Within r²SCAN, substitutional H on the N site in beta-Si3N4 (P6_3/m, No. 176) (N site at 2c on the 3-fold axis, defect charge -2, H off-site, resembling an interstitial adjacent to a vacancy) is found to have a shortest H–Si distance among the neighbors of H and of its initial site of 1.58 Å, a stretching constant k(H–Si) for the nearest Si among atoms neighboring H or its starting site of 6.6 eV/Å², a 2nd shortest H–Si distance, counting neighbors of H and of its unrelaxed position of 1.67 Å, a longitudinal force constant between H and the 2nd nearest of the Si atoms neighboring it or its starting site of 1.9 eV/Å², a shortest H–N distance among the neighbors of H and of its initial site of 2.16 Å and a stretching constant k(H–N) for the nearest N among atoms neighboring H or its starting site of 3.7 eV/Å².